DFT results

Formula; Space group; System; Theory; Remark; Maximum displacement of a host atom from its unrelaxed position [Å]
Sc₅Sb₄Bi; Immm, No. 71; Scᵢ⁰ center, 30-atom cell; r²SCAN; -; 0.375
CaAg2SnS4; I-42m; neutral Ca interstitial, 32-atom cell; r²SCAN; -; 1.915
Mg₁₂PdIn₃; P4/mmm, No. 123; Bᵢ⁰ center, 32-atom cell; r²SCAN; -; 0.979
MgRh2Al; Fm-3m; neutral O interstitial, 32-atom cell; r²SCAN; -; 0.377
ScHfPt₆; P4/mmm, No. 123; Hᵢ⁰ center, 32-atom cell; PBEsol; -; 0.055
Ti₂RuRh; Fm3̄m, No. 225; Hᵢ⁰ center, 32-atom cell; r²SCAN; -; 0.315
U₂O₂Te; I4/mmm, No. 139; Teᵢ⁰ center, 25-atom cell; PBEsol; -; 1.341
Mg6ZnGa; C2/m; neutral C interstitial, 32-atom cell; r²SCAN; -; 0.162
Ca₃Y₃AgS₈; R3̄m, No. 166; Agᵢ⁰ center, 30-atom cell; r²SCAN; -; 0.311
KAs₄O₆Br; P6/mmm, No. 191; Cuᵢ⁰ center, 36-atom cell; r²SCAN; -; 0.406
WMo3S6Te2; P-6m2; neutral Mo interstitial, 36-atom cell; r2SCAN+rVV10; doubtful: the cells may differ in a second way, such as a distortion that only some of them made, so their differences needn't come from the stated change; 1.477
TiVCSi; Pmm2, No. 25; Cᵢ⁰ center, 32-atom cell; r²SCAN; -; 0.079